DFT results

compound; case; theory; remark; (A_∥ − A_iso)/2 for ¹⁰⁷Ag [MHz]
zinc-blende Si₀.₅Ge₀.₅; Ag at the Si position, an ordered alloy, charge 0, spin 1/2, about Cs symmetry, nucleus: Ag with 4 Ge at 2.47 to 2.54 Å, part of the defect, 2.53 Å from the atom with the most spin; HSE06; "transition-metal guests' couplings missed their lab check; not the lowest state that a search found; not HSE06's ground state; may be spin-contaminated; sensitive to the k-mesh; rough, as it's sensitive to the k-mesh"; 26.5